DFT results

compound	symmetry	functional	cohesive energy from auxiliary-field quantum Monte Carlo [eV/atom]	ratio of the correlation contribution to the total cohesive energy [%]	lab value
rock-salt YN	Fm-3m	AFQMC on cohesion (with the RPA's size correction)	6.50	37	cohesive energy = 1197 kJ/mol (heats of formation)
scheelite-type BaWO4	I4_1/a, No. 88	AFQMC on cohesion (with the RPA's size correction)	6.44	43	-
CdGaAlS4	I-4	AFQMC on cohesion (with the RPA's size correction)	3.851	37	-
Li1 Na1 S2 Zn1	P3m1, No. 156	AFQMC on cohesion (with the RPA's size correction)	3.32	33	-